DFT results

We ran RPBE//rev-vdW-DF2 on the reaction Ru(cyclo[CH2CHCHCHCHCH])(PhEt)* → Ru(PhEt)* + cyclo[CH2CHCHCHCHCH]* on Ru(10-15) (PhEt: ethylbenzene) (remark: the barrier may be far too high, as the path may not begin at the reactant's lowest pose; no saddle, as the path falls straight to the products) and found that its maximum energy along the proposed reaction path, relative to the adsorbed reactant is 0.25 eV.
We ran optB88-vdW//rev-vdW-DF2 on the reaction TiF* → Ti* + F* on Si-terminated C54-TiSi2(111) precovered with 8.8 Si per nm² (1.36 nm² cell) (remark: the same calculation in rev-vdW-DF2 missed its lab check on clean surfaces' barriers; the surface itself rearranges; no saddle was found on the path) and found that its maximum energy along the proposed reaction path, relative to the adsorbed reactant is 0.92 eV, its E_max(proposed path) − E(separately adsorbed products) is 0.17 eV and its shift in the gas-referenced energy maximum of the proposed path relative to the clean surface is -0.20 eV.
When the reaction Al(CH3CH(CH2)CH3)3Br* → Al(CH3CH(CH2)CH3)2Br* + CH3CH(CH2)CH3* on Al-terminated γ-TiAl(110) is calculated with rev-vdW-DF2 (remark: this method missed its lab check; no saddle was found on the path), the maximum energy along the proposed reaction path, relative to the adsorbed reactant is 0.45 eV.
When SiSiSi(a) → Si2(a) + Si(a) on the Mo(110) facet is calculated with r²SCAN+rVV10//rev-vdW-DF2 (remark: the same calculation in rev-vdW-DF2 missed its lab check; no saddle, as the path falls straight to the products), the maximum energy along the proposed reaction path, relative to the adsorbed reactant is 0.62 eV.
We ran RPBE//rev-vdW-DF2 on the reaction RhCp(CO)2* → Rh(CO)2* + (Cp)* on Rh(211) (remark: a bond is so stretched that an adsorbate may be little more than its pieces; it probably has a faster way to split; no saddle was found on the path) and found that its maximum energy along the proposed reaction path, relative to the adsorbed reactant is 0.14 eV.
When the reaction IrO(EtCp)* → IrO* + (EtCp)* on Ir(211) is calculated with r²SCAN+rVV10//rev-vdW-DF2 (remark: the same calculation in rev-vdW-DF2 missed its lab check; no saddle, as the path falls straight to the products), the maximum energy along the proposed reaction path, relative to the adsorbed reactant is 0.11 eV.
We ran optB88-vdW//rev-vdW-DF2 on the elementary step Si3H8* → SiH3SiH2SiH2* + H* on the Si-terminated (011) surface of MnP-type RhSi (axes b < a < c) (remark: the same calculation in rev-vdW-DF2 missed its lab check; it probably has a faster way to split; no saddle, as the path falls straight to the products; the top lies below the separated reactants or products) and found that its maximum energy along the proposed reaction path, relative to the adsorbed reactant is -0.01 eV and its apparent activation energy along the proposed path, relative to the reactant in the gas phase is -0.89 eV.
When CH3CH(CH2)CH3 ligand loss, Al(CH3CH(CH2)CH3)F2* → AlF2* + CH3CH(CH2)CH3*, on the Al/Ir-terminated (110) face of IrAl is calculated with r²SCAN+rVV10//rev-vdW-DF2 (remark: the same calculation in rev-vdW-DF2 missed its lab check; an earlier saddle may be higher; no saddle was found on the path), the maximum energy along the proposed reaction path, relative to the adsorbed reactant is 0.17 eV and the apparent activation energy along the proposed path, relative to the reactant in the gas phase is -2.32 eV.
When AlH3(N(CH3)3)* → AlH3* + N(CH3)3* on the Co(0001) surface is calculated with rev-vdW-DF2 (remark: this method missed its lab check; it probably has a faster way to split; no saddle, and the path may rise further), the maximum energy along the proposed reaction path, relative to the adsorbed reactant is 1.57 eV and the apparent activation energy along the proposed path, relative to the reactant in the gas phase is -1.34 eV.
We ran RPBE//rev-vdW-DF2 on Al(C2H5)2Br(ads) → Al(C2H5)2(ads) + Br(ads) on Al3Sc(111) with mixed Al/Sc termination (remark: an earlier saddle may be higher; no saddle was found on the path) and found that its maximum energy along the proposed reaction path, relative to the adsorbed reactant is 0.01 eV and its apparent activation energy along the proposed path, relative to the reactant in the gas phase is -0.51 eV.
We ran rev-vdW-DF2 on bond cleavage in TaF5* yielding TaF4* + F* on ε-TaN(10-11) terminated by N atoms (remark: this method missed its lab check; no saddle was found on the path) and found that its maximum energy along the proposed reaction path, relative to the adsorbed reactant is 0.11 eV and its apparent activation energy along the proposed path, relative to the reactant in the gas phase is -3.23 eV.
When the reaction Al(EtCp)(CH3)2* → Al(CH3)2* + (EtCp)* on Al/Ni-terminated NiAl(110) is calculated with RPBE//rev-vdW-DF2 (remark: no saddle was found on the path; the reactant is unbound in this method, so this means little; the top lies below the separated reactants or products), the maximum energy along the proposed reaction path, relative to the adsorbed reactant is -0.01 eV.
When the reaction Al(CH3)2(Cp)* → Al(CH3)(Cp)* + CH3* on Al/Co-terminated CoAl(110) is calculated with rev-vdW-DF2 (remark: this method missed its lab check; no saddle, as the path falls straight to the products; the top lies below the separated reactants or products), the maximum energy along the proposed reaction path, relative to the adsorbed reactant is -0.06 eV and the apparent activation energy along the proposed path, relative to the reactant in the gas phase is -1.96 eV.
When the reaction CuCl* → Cu* + Cl* on Al-terminated θ-CuAl2(001) precovered with 3.4 CH3CH(CH2)CH3 per nm² (1.46 nm² cell) is calculated with r²SCAN+rVV10//rev-vdW-DF2 (remark: the same calculation in rev-vdW-DF2 missed its lab check on clean surfaces' barriers; the surface itself rearranges; the layer rearranges into a higher form than its reference, and a lower one may exist; no saddle, as the path falls straight to the products), the maximum energy along the proposed reaction path, relative to the adsorbed reactant is 0.13 eV, the E_max(proposed path) − E(separately adsorbed products) is 0.74 eV and the apparent activation energy along the proposed path, relative to the reactant in the gas phase is -3.52 eV.
We ran optB88-vdW//rev-vdW-DF2 on bond scission in SiClN(C(CH3)(NCH(CH3)2))(CH(CH3)2)* giving iPr-amd* + SiCl* on CoSi2(110) with mixed Co/Si termination (iPr-amd: N,N'-diisopropylacetamidinate) (remark: the same calculation in rev-vdW-DF2 missed its lab check; no saddle, as the path falls straight to the products) and found that its maximum energy along the proposed reaction path, relative to the adsorbed reactant is 0.31 eV.
When the reaction Ti(CH3CH(CH3)O)3(NH)* → Ti(CH3CH(CH3)OH)(CH3CH(CH3)O)2N* on N/Ti-terminated TiN(100) is calculated with optB88-vdW//rev-vdW-DF2 (remark: the same calculation in rev-vdW-DF2 missed its lab check; no saddle, and the path may rise further), the maximum energy along the proposed reaction path, relative to the adsorbed reactant is 1.67 eV.